strontium gold antimonide (Sr2AuSb) (space group #225) / r²SCAN / lowest zone-center optical phonon frequency (negative if imaginary) 44.84 cm-1 / lattice thermal conductivity (κxx + κyy + κzz)/3 at 300 K 0.882 W/(m·K) / κl,avg (300 K, no isotope scattering) 0.883 W/(m·K)
CuAuSn (space group I4/mmm), +1% biaxial strain in the (001) plane / r²SCAN / lowest zone-center optical phonon frequency (negative if imaginary) 22.00 cm-1